Computed values

When a Zn atom (bonded to 4 O at 1.94 to 2.19 Å; 5.4 Å into the amorphous InGaZnO4 from the interface) in a stack of simulation model 2 of a non-crystalline SiO2 layer over non-crystalline InGaZnO4 is calculated with PBEsol ΔSCF on HSE06 geometries (remark: atoms' shifts narrowly missed their lab check; one small model of the interface), the core-level Zn 2p binding-energy shift (relative to the mean line inside the amorphous InGaZnO4) is 0.59 eV, the initial-state part of the Zn 2p shift (relative to the mean line inside the amorphous InGaZnO4) is 0.53 eV and the final-state (screening) part of the Zn 2p shift (relative to the mean line inside the amorphous InGaZnO4) is 0.06 eV.

We ran r2SCAN+rVV10 on Si(OEt)4 adsorbed on 4H-SiC(0001), with one OH on each top Si atom (molecular adsorption, coverage 0.56 nm⁻²) (remark: not checked against measurements; an idealized termination) and found that its adsorption energy (negative if bound) is -0.93 eV.

When interstitial Cl in amorphous In-Ga-O with an In/Ga atomic ratio of 1/2 (charge -1, as a chloride ion, with Cl bonded to Ga at 2.38 Å, In at 2.55 Å, In at 2.75 Å) is calculated with DFT-r2SCAN (remark: a learned potential made the glass), the highest harmonic wavenumber of the defect's atoms, with the host held is 284 cm-1 and the Bader charge of that Cl is -0.62 e.

When 2L MoSSe (SMoSe–SeMoS, AbA BcB stacking) (anions in capital letters, lowest plane first, electric field D/ε0 applied along the stacking axis, positive bottom to top, atoms not allowed to move) is calculated with r2SCAN+rVV10 (remark: not checked against measurements), the computed band gap at -2 V/nm is 1.359 eV, the computed band gap at -1 V/nm is 1.432 eV, the computed band gap at -0.4 V/nm is 1.455 eV, the computed band gap at 0 V/nm is 1.452 eV, the computed band gap at 0.4 V/nm is 1.433 eV and the computed band gap at 1 V/nm is 1.391 eV.

When the carbon-carbon pair (CO–CSi) in α-quartz silicon dioxide (charge +1, spin 1/2, about C1 symmetry, nucleus: Si with 3 O at 1.60 to 1.62 Å and 1 C at 1.93 Å, 1.93 Å from the atom with the most spin) is calculated with r2SCAN on HSE06 geometries (remark: the isotropic part lacks core polarization), the isotropic ²⁹Si hyperfine coupling a is 46.5 MHz and the axial ²⁹Si hyperfine coupling b (A∥ = a + 2b) is 1.83 MHz.

We ran harmonic transition-state theory on rev-vdW-DF2 on the dissociation of adsorbed Ti(CH3)Br3 into adsorbed TiBr3 and CH3 on the Al-terminated Al3Ti(110) surface (remark: this method missed its lab check on barriers; a stray imaginary mode, so a lower structure may lie near; no saddle was found on the path) and found that its log10 of the forward rate constant in s⁻¹ (200 °C) is 9.3, its log10 of the forward rate constant in s⁻¹ (300 °C) is 10.3 and its log10 of the forward rate constant in s⁻¹ (400 °C) is 11.1.

We ran rev-vdW-DF2//r2SCAN+rVV10 on dichlorobis(cyclopentadienyl)hafnium adsorbed on bare copper(111) (lateral cell area: 0.88 nm²) (remark: this method missed its lab check on desorption) and found that its molecular adsorption energy (negative if bound) is -0.75 eV.

We ran PBE0-D3(BJ)//ωB97X-D3(BJ) on the gas-phase ion-pair formation e⁻ + PH2(NEtMe) → PH(NEtMe)⁺ + H⁻ + e⁻ (remark: not checked against measurements) and found that its thermochemical threshold energy at 0 K is 9.07 eV.

We ran transition-state theory on rev-vdW-DF2//r2SCAN+rVV10 on the reaction C4H9S* + H2 → BuSH + H* at a full inhibitor layer of butanethiol (bound by BuSH + OH* → C4H9S* + H2O; 5.6 per nm²) on Cu2O(100) with a bridging OH density of 5.6 nm⁻², as a model of the native oxide on Cu (supercell area 1.43 nm², p_gas = 10 Pa) (remark: r2SCAN+rVV10 missed its lab check on layers' densities and losses; a higher saddle may lie on the way) and found that its log10 of the reverse rate constant in s⁻¹ (250 °C) is 7.8 and its log10 of the reaction probability per collision (250 °C) is -18.6.

We ran DFT-PBEsol on polar orthorhombic Hf0.5Zr0.5O2 (space group Pca2₁) (ε_biax = -3%, (011) film, one Hf16Zr16O64 SQS, monodomain, axes: 1 long, 3 along P (P = 0 in fluorite)) (remark: not checked against measurements) and found that its piezoelectric constant e33 is -1.73 C/m², its piezoelectric constant e31 is -0.71 C/m², its piezoelectric constant e32 is -1.35 C/m², its piezoelectric constant e15 is 0.05 C/m² and its piezoelectric constant e24 is 1.06 C/m².

We ran PBE0-D3(BJ)//ωB97X-D3(BJ) on electron-impact polar dissociation of Ti(SH) gas to SH⁻ + Ti⁺ (remark: not checked against measurements) and found that its thermochemical threshold energy at 0 K is 7.73 eV.

We ran scalar-relativistic ωB97M-V on an isolated neutral Ne–Sb atom pair (energies in the center-of-mass system, collision at zero impact parameter, lowest state found) (remark: not checked against measurements) and found that its distance of closest approach (at 1 eV) is 2.309 Å, its distance of closest approach (at 3 eV) is 1.904 Å, its distance of closest approach (at 10 eV) is 1.507 Å, its distance of closest approach (at 30 eV) is 1.240 Å, its distance of closest approach (at 100 eV) is 0.978 Å and its distance of closest approach (at 300 eV) is 0.733 Å.

We ran RPBE//rev-vdW-DF2 on the reaction RuCp(CO)2* → Ru(CO)2* + (Cp)* on Ru(0001) (remark: this method puts whole depositions too far uphill) and found that its reaction energy (each species adsorbed separately) is 0.38 eV.

We ran r2SCAN+rVV10 on the removal of one surface atom as Al(g) on clean Al(110) surface after uptake of 2.2 N atoms/nm² (lateral cell area of 0.90 nm²) (remark: not checked against measurements; a rebuilt layer, which a real surface needn't reach; an upper bound) and found that its removal energy (at the easiest site found, with any ligands taken from the surface) is 3.89 eV.

When the reaction Mg* + TMEDA(g) → Mg(TMEDA)* (TMEDA = tetramethylethylenediamine) at a top Mg atom (originally bonded to 5 F) on (110) MgF2 (lateral cell area of 1.58 nm²) is calculated with ωB97M-V//r2SCAN+rVV10 (remark: not checked against measurements), the reaction energy of the ligand's uptake is -2.27 eV.

When gaseous NiO2 (name: nickel dioxide) is calculated with ωB97M-V without VV10//ωB97X-D3(BJ) (remark: not checked against measurements; a ground state's spin is unsure), the mean static electronic polarizability is 4.96 Å³.

We ran HSE06 on r2SCAN geometries on a Zn atom (bonded to 5 O; 2.96 Å from the defect) at interstitial H (charge +1; as a hydroxyl; nearest metals Zn at 2.3 Å, In at 2.5 Å, In at 2.6 Å, Ga at 2.8 Å and Zn at 3.0 Å) in amorphous InGaZnO4 (remark: such values missed their lab check; a learned potential made the glass) and found that its quadrupole coupling C_Q of ⁶⁷Zn is -23.8 MHz.

We ran HSE06 on r2SCAN geometries on slip by 1/2[1-10] on (111) in InAs in F-43m (in the shuffle set, with 2×10²⁰ free electrons per cm³) (remark: not checked against measurements; the cell has little or no gap) and found that its unstable stacking fault energy (relaxed only along the normal) is 883 mJ/m².

When antimony at the nitrogen position (SbN) in beta-trisilicon tetranitride (N site, CN = 3 (Si), d_avg = 1.74 Å, M = 0 μB (q = +4), 1 μB (q = +3)) is calculated with DD-r2SCAN (remark: it has rearranged away from the named sites; an unsure charge correction; such values missed their lab check), the emission width at 0 K (electron capture at charge +4) is 0.52 eV.

We ran rev-vdW-DF2 on scission of surface-bound Rh(CH2CHCH2)(CO)2 into surface-bound Rh(CO)2 and CH2CHCH2 on Rh(111) (remark: DFT didn't follow the whole path) and found that its Rh-C distance in the transition state (breaking bond) is 2.20 Å, its magnitude of the transition state's imaginary frequency (rigid slab) is 66 cm-1, its net Bader charge on the adsorbate in the transition state is -0.40 e and its zero-point correction to the forward barrier is -0.10 eV.

When a Ti atom (bonded to 1 O at 1.89 Å and 5 N at 2.05 to 2.16 Å; bonded to the added O; in the electrode's outer plane) at interstitial O (1.7 Å into the amorphous HfO2 from the electrode's outer plane) in a stack of amorphous HfO2 sandwiched between TiN(001) electrodes is calculated with DFT-r2SCAN (remark: one small model of the interface; the stack has a lower, rebuilt form; includes a wider rearrangement of the stack; atoms move off their sites), the Bader charge of Ti (ground state) is 1.95 e.

When hexagonal gallium(III) nitride in P63mc, no. 186 (B4 phase, fixed isotropic pressure 4 GPa, tensile axis [2-1-10], all other stresses relaxed, hydrostatic state as the reference for stress and strain) is calculated with DFT-r2SCAN, the transverse strain (along [0001], at 1% tensile strain) is -0.2 %, the transverse strain (along [0001], at 2.5% tensile strain) is -0.5 %, the transverse strain (along [0001], at 5% tensile strain) is -0.9 %, the transverse strain (along [0001], at 7.5% tensile strain) is -1.4 %, the transverse strain (along [0001], at 10% tensile strain) is -1.9 % and the transverse strain (along [0001], at 12.5% tensile strain) is -2.3 %.

We ran LAK on r2SCAN geometries on an O atom (bonded to 2 In and 2 Zn at 1.93 to 2.44 Å) in In-Ga-Zn oxide (amorphous, 5:1:6 metal atomic ratio) (pristine, quenched model 3) (remark: such values missed their lab check; a learned potential made the glass) and found that its quadrupole coupling C_Q of ¹⁷O is 2.30 MHz.

We ran harmonic transition-state theory on r2SCAN+rVV10//rev-vdW-DF2 on CH2NH2* → CH2NH* + H* on Ir(111) (remark: the same calculation in rev-vdW-DF2 missed its lab check on barriers) and found that its log10 of the forward rate constant in s⁻¹ (200 °C) is 0.9, its log10 of the forward rate constant in s⁻¹ (300 °C) is 3.1, its log10 of the forward rate constant in s⁻¹ (400 °C) is 4.6 and its log10 of the backward rate constant in s⁻¹ (300 °C, per site at unit coverages) is 2.9.

When vacancy-compensated Ca-doped Pca2₁ HfO2, Ca on 6.25% of cation sites and vacancies on 3.12% of O sites (zero external stress, single Hf30Ca2O62 SQS cell, concerted ferroelectric switching via tetragonal geometry) is calculated with r2SCAN+rVV10 (remark: the tetragonal structure is distorted), the volume per cation site (at the transition state) is 33.57 Å³ and the computed band gap (at the transition state) is 4.3 eV.

We ran r2SCAN+rVV10 on a shorted capacitor of wurtzite Al0.67Sc0.33N (0001) between Ti-ended TiN(111) electrodes (8 cation planes thick, ordered alloy with zigzag chains of the rarer cation, at +2% biaxial strain, rock-salt TiN strained to fit the film, abrupt single-domain model) (remark: this method missed its lab check; includes any change in the interface's bonding) and found that its change in the electron barrier on polarization switching (pointing away from the electrode minus toward it) is -1.05 eV, its change in the electron barrier on polarization switching (pointing away from the electrode minus toward it, scaled to a thick film) is -0.93 eV and its effective screening length is -0.045 Å.

We ran ωB97X-D3(BJ) on the transition state of the gas-phase abstraction Ru(cymene)(chd) + OH → Ru(cyclo[C(C(CH3)2)CHCHC(CH3)CHCH])(chd) + H2O (doublet path; chd: 1,3-cyclohexadiene, cymene: p-cymene) and found that its magnitude of the imaginary frequency is 1568 cm-1, its Ru-O distance (additional bond between the two reactants) is 2.14 Å, its Ru-O Mayer bond order (additional bond between the two reactants) is 0.45, its total Hirshfeld charge on the first reactant's atoms is 0.15 e and its net spin population on the first reactant's atoms is 0.94.

When the reaction CH2CH(C)O* + O* → CHCH(C)O* + OH* on Mo(111) is calculated with r2SCAN+rVV10//rev-vdW-DF2 (remark: not checked against measurements), the reaction energy (each species adsorbed separately) is 0.24 eV.

We ran rev-vdW-DF2 with HSE06 band edges on tungsten at the boron position (WB) in hexagonal boron nitride (chemical potentials referenced to the elemental phases) (remark: not converged with the cell's size; not checked against measurements) and found that its formation energy with Fermi level in mid gap is 7.79 eV and its most stable charge with Fermi level in mid gap is 1 e.

We ran r2SCAN + spin-orbit coupling + Boltzmann transport with a constant mean free path on koutekite (Cu5As2) (DFT-r2SCAN optimised structure, c_0 < a_0 < b_0) (remark: not checked against measurements) and found that its transverse orbital magnetoresistance Δρ/ρ (averaged over three axes, with field times mean free path at 100 T nm) is 2.6 %, its transverse orbital magnetoresistance Δρ/ρ (averaged over three axes, with field times mean free path at 1000 T nm) is 64 %, its longitudinal orbital magnetoresistance Δρ/ρ (averaged over three axes, with field times mean free path at 100 T nm) is 2.0 % and its longitudinal orbital magnetoresistance Δρ/ρ (averaged over three axes, with field times mean free path at 1000 T nm) is 38 %.

When phosphorus at the oxygen position (PO) in anatase titania in I41/amd, no. 141 is calculated with r2SCAN with HSE06 band edges (remark: an unsure finite-size correction; the host's gap is unsure; this method missed its lab check), the transition level above valence band (+7/+5) is 3.05 eV and the transition level below conduction band (+7/+5) is 0.58 eV.

We ran DFT-HSE06 on an Al atom (bonded to 3 N at 1.92 to 1.93 Å; 0.0 Å from the defect's centre; 0.7 Å into the Al0.25Ga0.75N from the interface at the metal face (0001) of Al0.25Ga0.75N) at an Al dangling bond (backed by three N) (charge 0; spin moment 1 μB; 0.7 Å into the Al0.25Ga0.75N from the interface at the metal face (0001) of Al0.25Ga0.75N) in a stack of Al0.25Ga0.75N capped with Si3N4 on its polar surfaces (remark: one small model of the interface) and found that its intrinsic-atomic-orbital (IAO) charge of Al (ground state) is 0.74 e.